First-principles data

DFT (r2SCAN) run on IrCu7 in Fm-3m, no. 225, neutral C interstitial (C_i), 32 atoms per supercell finished: mean density of states in a window of roughly ±0.4 eV centred on EF = 0.351 states/eV per atom